DFT results

Within r²SCAN+rVV10, the band of the rock of SiH3 bonded to O (2 modes per cell) at the reacting site after the step Hf-O-H* + SiH3(NiPr2) → Hf-O-SiH3* + HNiPr2 (earlier: HfCl4 binds at O-H and loses Cl as HCl, then H2O replaces the grafted group's Cl with OH, releasing HCl (three times)) on (101) surface of α-cristobalite SiO$_2$ with 4.9 Q³ silanols/nm² (cell area 1.6 nm²) (remark: such values missed their lab check in r2SCAN+rVV10; the product may have lower forms) is found to have a lowest harmonic frequency in the band of 735 1/cm and a highest harmonic frequency in the band of 741 1/cm.